Within RPBE//rev-vdW-DF2, τ-Ni23B6 (remark: not checked against measurements) is found to have a ΔGf(200 °C), harmonic approximation of -0.196 eV per atom, a ΔGf(300 °C), harmonic approximation of -0.198 eV per atom and a ΔGf(400 °C), harmonic approximation of -0.200 eV per atom.
Within r²SCAN+rVV10//rev-vdW-DF2, MoOBr4 (space group P-1) (remark: not checked against measurements; has imaginary modes) is found to have a harmonic ΔGf(200 °C) with respect to Mo(s), O2(g, 1 bar) and Br2(g, 1 bar) of -0.764 eV per atom, a harmonic ΔGf(300 °C) with respect to Mo(s), O2(g, 1 bar) and Br2(g, 1 bar) of -0.700 eV per atom and a harmonic ΔGf(400 °C) with respect to Mo(s), O2(g, 1 bar) and Br2(g, 1 bar) of -0.638 eV per atom.